disordered RuO2 layer on Ru(0001), with 3.8 OH per nm² (a model of ruthenium's native oxide) versus amorphous SiO2 with 4.1 OH per nm², initial uptake of tricarbonyl(trimethylenemethane)ruthenium after the inhibitor acetic acid (100 Pa; a layer with a one-molecule gap in each cell wherever it stays), precursor gas at 10 Pa by transition-state theory on r2SCAN+rVV10 (no better than guessing on published processes) (remark: this method missed its lab check on sticking probabilities; first steps on ideal surfaces, not a film's selectivity; one patch of a glass that a learned potential made; the limits are for a further step that takes 1 s or no time; the reference surface relaxed to a lower form; the slab has a lower form; this approach missed its lab check on selectivity; uptake on oxidised Ru is rough) → lower bound on log₁₀(r_Ru,ox/r_SiO₂) for oxidized Ru at 250 °C 2.5, upper bound of the log10 uptake-rate ratio of oxidised Ru to SiO₂ at 250 °C 4.8